First-principles data

Bi<sub>3</sub>Sb<sub>5</sub> [R3m]; GGA-PBEsol; elastic constant C44: 33.43 GPa; Poisson's ratio (Hill average): 0.254; longitudinal speed of sound in a polycrystal: 3.128 km/s; transverse speed of sound in a polycrystal: 1.797 km/s; elastic Debye temperature: 187.5 K